Calculated properties

compound & system & theory & remark & infrared band strength per cell for out-of-plane polarisation [km/mol] \\
\hline
SiO2 (amorphous, surface OH: 4.1 nm⁻²) & band of the O-H stretch of hydrogen-bonded OH bonded to Si (the 3rd highest in wavenumber of 3 such; one mode per cell) at the reacting site after the step O-H* + Hf(NEtMe)4 → O-Hf(NEtMe)3* + HNEtMe, slab model with a cell area of 1.5 nm² & r2SCAN+rVV10 & not checked against measurements; one small patch, and a learned potential made the glass; the product may have lower forms & 370 \\
Si(100)-(2×1):H with one H bonded to each Si of every dimer & band of the bend of SiH bonded to three Si (8 modes per cell) at the reacting site before the step Si-H* + SiCl4 → Si-SiCl3* + HCl, slab model with a cell area of 1.2 nm² & rev-vdW-DF2 & not checked against measurements & 0.9 \\